Simulation summary

When RbMgH₂F [P4/mmm, tetragonal] is calculated with PET-MAD-S 1.6 (machine-learned potential), the bulk modulus K is 45 GPa. When RbKNaRhH6 [P3m1] is calculated with MACE-MPA-0 (machine-learned potential), the bulk modulus K is 17 GPa. When Mg₂Cd₂SSe₂Te [Amm2, orthorhombic] is calculated with DFT-PBEsol, the bulk modulus K is 47 GPa. We ran DFT-PBEsol on Sr₂In₃Sn [Cm, monoclinic] and found that its bulk modulus K is 40 GPa. When V₄C₃ [C2/m, monoclinic] is calculated with DFT-PBEsol, the bulk modulus K is 252 GPa. We ran PET-MAD-S 1.6 (machine-learned potential) on Ag₂CdSiS₃Te [Cm, monoclinic] and found that its bulk modulus K is 51 GPa. We ran rVV10 on TiSnTe₄ [P3m1, trigonal] and found that its bulk modulus K is 30 GPa. When MgHgSnPbP₄ [I4̄, tetragonal] is calculated with PET-MAD-S 1.6 (machine-learned potential), the bulk modulus K is 59 GPa. When Pb₂Sn₂S₃Se [Cm, monoclinic] is calculated with DFT-PBEsol, the bulk modulus K is 58 GPa. We ran HSEsol+SOC on BaLu2O3 [P-3m1] and found that its bulk modulus K is 74 GPa. When MgIn₂GeN₄ [I4̄, tetragonal] is calculated with DFT-PBEsol, the bulk modulus K is 145 GPa. We ran DFT-PBEsol on La2C2N4ClF [Pm] and found that its bulk modulus K is 80 GPa. When SrSF [C2/m, monoclinic] is calculated with DFT (LDA), the bulk modulus K is 61 GPa. We ran PET-OMAD-S (machine-learned potential) on In₅PAs₃Sb [Imm2, orthorhombic] and found that its bulk modulus K is 53 GPa. We ran Stillinger-Weber (force field) on HgZn₂Se₃ [Cc, monoclinic] and found that its bulk modulus K is 61 GPa. We ran DFT-PBEsol on WRu₂Cu [Pmmm, orthorhombic] and found that its bulk modulus K is 290 GPa. When ZrMoNbN₃ [P3m1, trigonal] is calculated with MACE-MPA-0 (machine-learned potential), the bulk modulus K is 243 GPa. When HfZrAsP [P6̄m2, hexagonal] is calculated with DFT-PBEsol, the bulk modulus K is 143 GPa. When Ti2CuGe [P4/mmm] is calculated with DFT-HSE06, the bulk modulus K is 140 GPa. When ordered Mg₀.₂₅Hg₀.₇₅S [P4̄3m, cubic] is calculated with DFT-PBEsol, the bulk modulus K is 59 GPa. When ordered Mo₀.₂₅W₀.₇₅O₂ [Pm3̄m, cubic] is calculated with DFT-HSE06, the bulk modulus K is 320 GPa. When ordered HgS₀.₇₅Te₀.₂₅ [Pmn2₁, orthorhombic] is calculated with PET-OMat-S (machine-learned potential), the bulk modulus K is 44 GPa. When CaHgO2 [P63/mmc] is calculated with MACE-MPA-0 (machine-learned potential), the bulk modulus K is 65 GPa. We ran DFT-PBEsol on MgCdZn₂Se₄ [P3m1, trigonal] and found that its bulk modulus K is 55 GPa. When Zr₃Ta₆BC₂ [C2/m, monoclinic] is calculated with DFT-r2SCAN, the bulk modulus K is 179 GPa. We ran DFT-PBEsol on Ta₂NbSb [P4₂/mmc, tetragonal] and found that its bulk modulus K is 197 GPa. When VZr₂ [P6/mmm, hexagonal] is calculated with SevenNet-0 (machine-learned potential), the bulk modulus K is 104 GPa. When Ag2RbPS4 [I-42m] is calculated with DFT-PBEsol, the bulk modulus K is 45 GPa. When GdSnO [C2/m, monoclinic] is calculated with DFT-r2SCAN, the bulk modulus K is 80 GPa. When HfNbRuZn [I4/mmm, tetragonal] is calculated with PET-OMAD-S (machine-learned potential), the bulk modulus K is 161 GPa. We ran DFT-HSE06 on Mn₂FeIn [F4̄3m, cubic] (remark: not the ground state; doubtful) and found that its bulk modulus K is 76 GPa. We ran PET-OMAD-S (machine-learned potential) on Ti₂GaSb₃ [P4̄m2, tetragonal] and found that its bulk modulus K is 97 GPa.